Computed values

Formula & Space group & Theory & E$_g$ (HSE06) [eV] \\
\hline
MnIn$_2$GaO$_6$ & P-6m2, No. 187 & HSE06 & 1.26 \\